Computed values

Ca₈Bi₃PO₂ (Amm2) / HSE06 / ρ: 4.686 g/cc / nearest-neighbor distance averaged over all atoms: 2.654 angstrom / lattice parameter a: 6.604 angstrom / lattice parameter b: 6.603 angstrom / unit cell dimension c: 16.43 angstrom / ⟨d⟩ from the P site to its 9 NNs: 3.173 angstrom
ZnAl2SnO6 (R3) / HSE06 / ρ: 5.697 g/cc / nearest-neighbor distance averaged over all atoms: 1.904 angstrom / lattice parameter a: 5.021 angstrom / unit cell dimension c: 13.38 angstrom / ⟨d⟩ from the Al site to its 6 NNs: 1.935 angstrom
ordered Ba₀.₅Sr₀.₅Al₂Se₂Te₂ (C222) / r2SCAN / ρ: 4.303 g/cc / nearest-neighbor distance averaged over all atoms: 2.612 angstrom / lattice parameter a: 6.517 angstrom / lattice parameter b: 11.76 angstrom / unit cell dimension c: 11.67 angstrom / ⟨d⟩ from the Sr site to its 8 NNs: 3.450 angstrom
CuSiO₃ (copper(II) metasilicate) (R3c) / PBEsol / ρ: 5.501 g/cc / nearest-neighbor distance averaged over all atoms: 1.815 angstrom / lattice parameter a: 4.832 angstrom / unit cell dimension c: 12.51 angstrom / ⟨d⟩ from the Cu site to its 3 NNs: 1.989 angstrom
Al3IrO (R-3c) / r2SCAN / ρ: 7.577 g/cc / nearest-neighbor distance averaged over all atoms: 2.139 angstrom / lattice parameter a: 5.886 angstrom / unit cell dimension c: 12.67 angstrom / ⟨d⟩ from the Al site to its 2 NNs: 2.055 angstrom
Pb₃Nb₂SnO₉ (P3̄m1) / r2SCAN / ρ: 8.756 g/cc / nearest-neighbor distance averaged over all atoms: 2.167 angstrom / lattice parameter a: 5.779 angstrom / unit cell dimension c: 7.016 angstrom / ⟨d⟩ from the Sn site to its 6 NNs: 2.055 angstrom
CuSn₄ (P3₁21) / r2SCAN / ρ: 7.313 g/cc / nearest-neighbor distance averaged over all atoms: 2.782 angstrom / lattice parameter a: 6.829 angstrom / unit cell dimension c: 9.082 angstrom / ⟨d⟩ from the Cu site to its 8 NNs: 2.819 angstrom
PdNi6In3Sn2 (P-3m1) / PBEsol / ρ: 9.845 g/cc / nearest-neighbor distance averaged over all atoms: 2.587 angstrom / lattice parameter a: 4.327 angstrom / unit cell dimension c: 10.82 angstrom / average distance from the In site to its first coordination shell: 2.821 angstrom
TaMoPt₈ (Cmmm) / r2SCAN / ρ: 19.75 g/cc / nearest-neighbor distance averaged over all atoms: 2.761 angstrom / lattice parameter a: 3.916 angstrom / lattice parameter b: 20.14 angstrom / unit cell dimension c: 3.916 angstrom / ⟨d⟩ from the Mo site to its 12 NNs: 2.761 angstrom
MgAuSb (F-43m), +2% biaxial strain in the (001) plane / r2SCAN / ρ: 8.280 g/cc / nearest-neighbor distance averaged over all atoms: 2.818 angstrom / d_min(Au–first shell): 2.818 angstrom / distance from gold to the furthest atom in its first coordination sphere: 2.818 angstrom / strain perpendicular to the (001) plane: -2.468 %
Pb₂SiS₄ (lead thiosilicate) (P2₁/m) / HSE06 / ρ: 5.367 g/cc / nearest-neighbor distance averaged over all atoms: 2.318 angstrom / lattice parameter a: 6.683 angstrom / lattice parameter b: 6.554 angstrom / unit cell dimension c: 8.483 angstrom / β angle of the conventional unit cell: 108.1 degrees [measured: Pb2SiS4 (monoclinic, P21/c): density = 5.51 g/cm³ (calculated from X-ray cell)]
Y2WO6 (C2/m) / PBEsol / ρ: 6.529 g/cc / nearest-neighbor distance averaged over all atoms: 2.021 angstrom / lattice parameter a: 15.80 angstrom / lattice parameter b: 3.739 angstrom / unit cell dimension c: 8.133 angstrom / β angle of the conventional unit cell: 104.4 degrees [measured: Y2WO6 (P21/m): density = 6630 kg/m³]
Ni₃Ag (Pmm2) / r2SCAN / ρ: 9.569 g/cc / nearest-neighbor distance averaged over all atoms: 2.481 angstrom / lattice parameter a: 2.584 angstrom / lattice parameter b: 4.159 angstrom / unit cell dimension c: 4.585 angstrom / ⟨d⟩ from the Ni site to its 12 NNs: 2.587 angstrom
MgAgCd₂Te₄ (Ama2) / r2SCAN / ρ: 5.312 g/cc / nearest-neighbor distance averaged over all atoms: 2.787 angstrom / lattice parameter a: 9.069 angstrom / lattice parameter b: 9.174 angstrom / unit cell dimension c: 13.04 angstrom / ⟨d⟩ from the Cd site to its 4 NNs: 2.825 angstrom
Cu5In2Sn (I4/mmm) / r2SCAN / ρ: 8.852 g/cc / nearest-neighbor distance averaged over all atoms: 2.737 angstrom / lattice parameter a: 6.572 angstrom / unit cell dimension c: 5.787 angstrom / ⟨d⟩ from the Cu site to its 10 NNs: 2.768 angstrom
Pb₂Zr₃O₈ (C2/m) / r2SCAN / ρ: 6.512 g/cc / nearest-neighbor distance averaged over all atoms: 2.133 angstrom / lattice parameter a: 12.30 angstrom / lattice parameter b: 6.492 angstrom / unit cell dimension c: 5.557 angstrom / β angle of the conventional unit cell: 110.3 degrees